Computed values

formula & system & method & remark & d$_{min}$(Al-O) across the interface [angstrom] & d$_{min}$(Al-Si) across the interface [angstrom] & d$_{min}$(Ru-O) across the interface [angstrom] & d$_{min}$(Ru-Si) across the interface [angstrom] \\
\hline
coincidence interface of RuAl(110) with O-terminated α-quartz SiO2(0001) & 10:6 lattice match, 0° rotation, strains of 1.1% and -1% in SiO$_{2}$ & r2SCAN & an idealized interface; a lower structure may exist; the partner has distorted; the interface was relaxed in a higher electronic state & 1.73 & 2.64 & 2.17 & 3.04 \\